According to PBEsol, Ba3AsClBr2 (P4/mmm) (remark: without LO-TO splitting) has a highest-frequency Γ mode without LO–TO splitting of 125 cm^-1.

At the PET-OMat-S (machine-learned potential) level, the zirconium platinum nickel silicide Zr$_3$Pt$_2$NiSi$_3$ (P3m1, #156) (remark: without LO-TO splitting) shows a highest-frequency Γ mode without LO–TO splitting of 300 cm^-1.